TaNb2VIr4Ge4 (space group Pmm2) / r²SCAN / shear modulus 81 GPa / Young's modulus 216 GPa
LiMgAlF6 (space group P-31c) / r²SCAN / shear modulus 60 GPa / Young's modulus 148 GPa
Lu2Cu4O5 (space group P21/m) / r²SCAN / shear modulus 32 GPa / Young's modulus 89 GPa
Sr5Ca4MgTe10 (space group R-3m) / r²SCAN / shear modulus 23 GPa / Young's modulus 58 GPa